First-principles data

Calculations on In_5/β-Si3N4(0001) (bare surface) (not reacted with the substrate) with GGA-PBEsol (remark: the same calculation in r2SCAN+rVV10 missed its lab check; the heaped form may be barely stable, or a saddle; the surface is metastable, as it has a lower form) yield a total energy difference, heaped or upright configuration minus flat-lying configuration of 0.92 eV. With HSE06+D3(BJ)//r2SCAN+rVV10, we obtain for a supported 6-atom Mn cluster on hydroxylated m-HfO2(-111) bearing 2.3 terminal and 2.3 bridging OH groups per square nanometre (not reacted with the substrate) (remark: the same calculation in r2SCAN+rVV10 missed its lab check; rests on an intact structure that is metastable against reacting with the surface; the flat form isn't level) a total energy difference, heaped or upright configuration minus flat-lying configuration of -0.30 eV. Calculations on the Mn_2 cluster on α-cristobalite SiO2(101) (2.4 OSiMe3/nm², 2.4 OH/nm²) (not reacted with the substrate) with rev-vdW-DF2 (remark: the same calculation in r2SCAN+rVV10 missed its lab check; may include a change of the surface itself; an atom lies within the surface; rests on an intact structure that is metastable against reacting with the surface) yield a total energy difference, heaped or upright configuration minus flat-lying configuration of -0.03 eV.